compound; system; theory; remark; vacancy creation energy referred to O₂ at 0 K, with no correction [eV]
short-circuited TiN(111)/Pca2_1-Hf₀.₅Zr₀.₅O₂(001)/TiN(111) heterostructure with each electrode terminated by its Ti plane; 8 cation planes thick, ordered alloy, rock-salt TiN strained to fit the film, abrupt single-domain model, polarization counted from cubic fluorite, polarized from bottom to top, with one O vacancy between cation planes 1 and 2 from the bottom, on a site that is threefold in the bulk, one per 79 Å², neutral cell; LDA on r2SCAN+rVV10 geometries; "not checked against measurements; the film became distorted at an interface"; 6.40
Pca2_1 Hf₀.₅Zr₀.₅O₂(111) ferroelectric capacitor with Rh(111) electrodes under short-circuit boundary conditions; 6 cation planes thick, ordered alloy, fcc Rh strained to fit the film, abrupt single-domain model, polarization counted from cubic fluorite, polarized from bottom to top, with one O vacancy just under cation plane 6 from the bottom (by its place in the cubic fluorite), on a site that is threefold in the bulk, one per 45 Å², neutral cell; PBEsol with a finer k-mesh on r2SCAN+rVV10 geometries; not checked against measurements; 4.38